With r²SCAN on HSE06 geometries, we obtain for the Ru interstitial (Ru_{i}) in silicon-I (charge -1, spin 1/2, about D2d symmetry, nucleus: Si with 4 Si at 2.31 to 2.38 Å and 1 Ru at 2.44 Å, 2.44 Å from the atom with the most spin, mean of 4 alike) a N↑ − N↓ in the atom's Voronoi cell of 0.067 electrons.
Calculations on the vacancy-H pair (V_{C}–H_{i}) in 3C-silicon carbide (3C polytype, charge 0, spin 1/2, about C2v symmetry, nucleus: Si with 3 C at 1.88 to 1.97 Å, 3.18 Å from the atom with the most spin, mean of 2 alike) with r²SCAN on HSE06 geometries yield a N↑ − N↓ in the atom's Voronoi cell of 0.034 electrons.
With r²SCAN on HSE06 geometries, we obtain for the C-O pair (C_{N}–O_{i}) in beta-silicon nitride (P63/m) (charge +2, spin 1/2, on the N site with 3 Si at a mean 1.73 Å, about C1 symmetry, nucleus: Si with 3 N at 1.70 to 1.72 Å and 1 C at 1.85 Å, 1.85 Å from the atom with the most spin) a N↑ − N↓ in the atom's Voronoi cell of -0.004 electrons.
With DD-PBE0 on HSE06 geometries, we obtain for an O vacancy (V_{O}) in ferroelectric orthorhombic hafnia (charge +1, spin 1/2, on the O site with 3 Hf at a mean 2.10 Å, about C1 symmetry, nucleus: Hf with 6 O at 2.01 to 2.22 Å, 3.95 Å from the atom with the most spin) (remark: the electron may be partly the host's own) a N↑ − N↓ in the atom's Voronoi cell of 0.147 electrons.
Calculations on a Ga vacancy (V_{Ga}) in zinc-blende gallium arsenide (F-43m) (charge -2, spin 1/2, about C3v symmetry, nucleus: Ga with 4 As at 2.43 to 2.48 Å, 4.61 Å from the atom with the most spin, mean of 6 alike) with PBEsol on HSE06 geometries (remark: sensitive to the k-mesh) yield a N↑ − N↓ in the atom's Voronoi cell of 0.001 electrons.
Calculations on Si-site B (B_{Si}) in alpha-quartz silica (P3221) (charge +1, spin 1, about C2 symmetry, nucleus: Si with 4 O at 1.59 to 1.69 Å, 1.69 Å from the atom with the most spin, mean of 2 alike) with DD-PBE0 on HSE06 geometries (remark: a lower, rearranged state exists; HSE06, which gave the structure, may spread the hole too far) yield a N↑ − N↓ in the atom's Voronoi cell of -0.008 electrons.